trigonal Cr2NbTe6 [P-31m, No. 162] by SCAN+rVV10 (remark: not the ground state) -> DOS near EF (about ±0.2 eV) 0.359 states/eV per atom, spin polarization around the Fermi energy 17.66 %, maximum local spin moment 3.019 Bohr magnetons
rhombohedral SnSi4C5 [R3m, No. 160] by DFT-PBEsol -> minimum optical phonon frequency ω_min at the Γ point (imaginary modes negative) 100.7 cm⁻¹
LaAg2AlPb [I41/amd] by DFT-PBEsol -> DOS near EF (about ±0.4 eV) 0.400 states/eV per atom
CrWN2 [Pmm2], +1.6% biaxial strain in the (001) plane by DFT-r2SCAN -> calculated band-gap energy 0.00 eV